First-principles data

RPBE//rev-vdW-DF2 run on Al(CH3)3 adsorbed on the CH3-precovered Al-terminated Al3Ti(110) surface (8.6 CH3/nm²), cell cross-section 1.4 nm^2 (remark: the same calculation in rev-vdW-DF2 missed its lab check on clean surfaces; the surface itself rearranges; the layer rearranges into a lower form than its reference; an adsorbed state may be short-lived; it may split as it lands; the layer has a lower arrangement that the search missed; the layer is metastable) finished: adsorption energy E_ads (negative = bound) = 0.14 eV
r²SCAN+rVV10 run on NH2 + bare rutile SnO2(110) system, 0.78 intact molecules per nm² (remark: not checked against measurements; depends on the slab's thickness) finished: adsorption energy (negative if bound) = -1.70 eV
optB88-vdW//rev-vdW-DF2 run on CO2 adsorbate on NiAl(100), Al-terminated (remark: the same calculation in rev-vdW-DF2 missed its lab check) finished: adsorption energy E_ads (negative = bound) = -2.22 eV, formation energy referenced to gas-phase H2O, CH4 and H2 = -0.35 eV
RPBE//rev-vdW-DF2 run on HI on Al/Cu-terminated θ-CuAl2(101) (remark: the same calculation in rev-vdW-DF2 missed its lab check; some starts fell apart, so it may be short-lived) finished: adsorption energy E_ads (negative = bound) = 0.07 eV